Computed values

compound	symmetry	case	method	lowest optical phonon at the zone centre (negative if imaginary) [cm⁻¹]
RuPt₃Ni₂ intermetallic	P3m1, No. 156	on the lattice of RuCo3Ni2	DFT-r2SCAN	56.82
Pb2HfTiO6	Imm2	-	HISS+SOC	48.90
YZrPb intermetallic	P4/nmm, No. 129	-	DFT-PBEsol	60.47
CaAg₅Ga intermetallic	I4̄m2, No. 119	-	PET-OMAD-S (machine-learned potential)	44.27